Task: estimate the HISS result for a H2 molecule at an interstitial site in amorphous InGaZnO with an In:Ga:Zn ratio of 1:2:1 (mean over sites beside voids, Fermi level at the conduction band minimum, against H2 gas) (remark: a learned potential made the glass; not checked against measurements).
Answer: formation energy of molecular H2 (q = 0) 0.15 eV

Q: What does RPBE//rev-vdW-DF2 give for RuO(dmpd) adsorbed on Ru(0001) (dmpd: 2,4-dimethylpentadienyl) (remark: the same calculation in rev-vdW-DF2 missed its lab check)?
A: The formation energy referenced to solid Ru and gas-phase CH4, H2O and H2 is 8.45 eV.